Computed values

DFT-r2SCAN predicts that a (110) film of LaCoPdP2 (about 8 Å thick ({100} on the underlying tetragonal axes), with Fe for the outermost Co) (remark: doubtful) has an electron work function of 3.9 eV.

DFT-HSE06 gives the (10-10) surface of Sc3CoIn3Ge2 (P-62m) (18.2 Å film) an electron work function of 3.8 eV.

MS-PBEl predicts that the (001) surface of W2Cr (Cmcm) (10.9 Å film) has an electron work function of 4.7 eV.

DFT-HSE06 gives a (10-10) slab of MgNi (P6_3/mmc) (12.9 Å thick layer) an electron work function of 3.9 eV.

optB88-vdW gives a sheet of HfZrS2Te2 (P2/m) (1 layer) an electron work function of 5.2 eV.

DFT-PBEsol gives a (001) slab of Pt6Cu5As (Immm) (11.8 Å thick layer) an electron work function of 5.2 eV.

DFT-HSE06 predicts that a (010) film of BaIr2Sn2 (about 12 Å thick (on the ordered crystal's own axes), with Si for the outermost Sn) has an electron work function of 3.8 eV.

DFT-HSE06 gives a (110) slab of Y5RuIr4 (P4/mmm) (9.6 Å thick layer) an electron work function of 3.6 eV.